Calculated properties

scandium zinc nitride Sc3ZnN (Pm-3m, No. 221), (1 1 1) slab, N-terminated, with Sc3Zn beneath by r²SCAN → work function 4.47 eV
barium hafnium fluoride Ba3HfF10 (Cmcm, No. 63), V(F), site 8f at 0 0.4 0.04 by r2SCAN with HSE06 band edges → zero phonon line (hole capture at charge 0) 7.54 eV, relaxation energy (hole capture at charge 0) 1.99 eV, mean phonon energy (hole capture at charge 0) 38 meV, lower bound on the Huang Rhys factor (hole capture at charge 0) 53.2, classical barrier to nonradiative capture (hole capture at charge 0) 3.85 eV, emission peak if radiative (hole capture at charge 0) 5.54 eV